DFT results

compound	space group	case	functional	result
SrLaIn2As3	P3m1	-	r2SCAN+rVV10	crystal density 5.62 g cm⁻³; energy above the lowest-energy combination of other phases 34 meV/atom; cohesion energy 4.00 eV/atom
PbIn32Sn8S31	R3	-	HSEsol	theoretical band gap Eg 1.47 eV
Sc2Mg2Zr4Nb2Al9	P-6m2	-	r2SCAN	magnetization M 0.08 μ_B/atom
CaN2 (calcium diazenide)	#139	spin polarization neglected	r2SCAN	atomic volume 12.6 A^3/atom
ZrIrAl	#189	-	HSE06	E_form -1.07 eV/atom
Hg10Zn6TcO17(OH)	P1	-	HSE06	theoretical band gap Eg 0.00 eV
HgF2 (mercuric fluoride)	#164	(0001) surface	r2SCAN+D4	ionization energy 8.25 eV
Zn21NiIn2Te24	#6	-	r2SCAN	K0 49 GPa
Cd2SnSiAs4	#82	-	r2SCAN+rVV10	K0 64 GPa
Mg3Ta4O12F2	#15	(100) surface	r2SCAN	surface formation energy 1.01 J m⁻²
inverse spinel nickel aluminate	#91	neutral O vacancy (V(O)), at the O-rich extreme	r2SCAN+U	defect formation enthalpy ΔHf 6.34 eV
LaO(NO3)	R32	-	r2SCAN	K0 81 GPa